Simulation summary

Ir4Rh [R-3m]
functional: mBEEF
computed VBM–CBM gap: 0.00 eV

ordered In₀.₅Ga₀.₅Cl₃, freestanding sheet
functional: WC
computed VBM–CBM gap: 3.93 eV

Ti₂Ru₃Ni₂Al₃ [C2/m, no. 12]
functional: HSE06
computed VBM–CBM gap: 0.00 eV

YHOSe [P2₁/m, no. 11], (100) slab, 10.3 Å slab
functional: r2SCAN
computed VBM–CBM gap: 2.69 eV